Simulation summary

r2SCAN+D3(BJ) run on ZrTiH2 (Pmmm), neutral Ti vacancy, 32-atom cell finished: density of states within about 0.4 eV of the Fermi level = 0.542 states/eV per atom
DFT-r2SCAN run on MoRuK2O6 (No. 123) (remark: doubtful) finished: density of states within about 0.4 eV of the Fermi level = 0.296 states/eV per atom
rSCAN run on Ba3N (No. 193) finished: density of states within about 0.4 eV of the Fermi level = 0.775 states/eV per atom
DFT-PBEsol run on AgMo (No. 11), tungsten-on-molybdenum substitution, on 1 of 16 sublattice sites finished: density of states within about 0.4 eV of the Fermi level = 0.556 states/eV per atom
DFT-PBE run on Fe3CoB4 (Pm), P substituting for B (site 3 of 4), 6.25% P finished: density of states within about 0.4 eV of the Fermi level = 0.752 states/eV per atom, spin polarisation near the Fermi level = -53.83 %, net spin moment of the cell = 11.67 μB, largest spin moment on one atom = 1.428 μB
DFT-PBEsol run on ordered Sn0.4Si0.6 (No. 8), neutral tin-on-silicon antisite defect (site 6 of 6), 30-site supercell finished: density of states within about 0.4 eV of the Fermi level = 0.140 states/eV per atom
RPBE run on tungsten, substitutional nickel dopant, on 1 of 32 sublattice sites finished: density of states within about 0.4 eV of the Fermi level = 0.531 states/eV per atom
rev-vdW-DF2 run on ZrHfS3Te (No. 156), arsenic-on-sulfur substitution (site 3 of 3), 16.7% As doping finished: density of states within about 0.4 eV of the Fermi level = 0.329 states/eV per atom